Computed values

We ran the Wannier-Mott model (on r2SCAN's masses and permittivity) on α-LiAlO₂ (R3̄m, rhombohedral) and found that its E_b (Wannier-Mott) is 0.655 eV and its Wannier exciton Bohr radius a_X is 3.8 Å.